DFT results

| crystal | space group | method | remark | net magnetization [μB/atom] |
|---|---|---|---|---|
| aluminum chromium vanadium oxide (AlCrV2O6) | R3, #146 | hybrid DFT (HSE06) | the magnetic order is undecided | 0.30 |
| magnesium iron tantalum oxide (Mg2FeTa2O8) | C2/c, #15 | r2SCAN+U | the magnetic order is undecided | 0.31 |